monoclinic As3C3Cr2Ta4 (C2/c) | r2SCAN meta-GGA | net magnetization: 0.38 μB per atom
monoclinic Na2Pb3Se6U (C2/m) | HSE06 hybrid DFT | calculated direct gap Eg^dir: 2.14 eV